DFT results

crystal & case & functional & remark & result \\
\hline
an N dangling bond (backed by two Si and one Ga) near the interface of Si3N4 on the polar faces of GaN & 1.3 Å into the amorphous Si3N4 from interface 1, the Ga face, (0001), of GaN against Si3N4, total charge 0, reaction: N-H + H′2 → N-H′ + HH′ & HISS & one path at one site in one model; an end point may not be fully relaxed; more than one step, with one saddle converged; not checked against measurements & TS energy vs. isolated neutral passivated site + H2(g) 2.55 eV \\
adsorbed CH3F on N/Ti-terminated TiN(100) & - & rev-vdW-DF2 & this method missed its lab check on binding energies & harmonic Gibbs free energy of adsorption at 10 Pa and 200 °C 0.69 eV; harmonic Gibbs free energy of adsorption at 10 Pa and 300 °C 0.89 eV; harmonic Gibbs free energy of adsorption at 10 Pa and 400 °C 1.10 eV \\